DFT results

trigonal MgSSe$_{7}$Zn$_{7}$ (#156) by PBEsol+U => m$_{e}$* 0.12 m_0
tetragonal Ga$_{3}$RuSr (#107) by r2SCAN => heat of formation -0.36 eV per atom